r2SCAN+rVV10 run on orthorhombic Cl6Pb4Te [Imm2] finished: computed energy band gap = 2.12 eV
HSE run on CuMgInTe3 [C2221] finished: computed energy band gap = 1.50 eV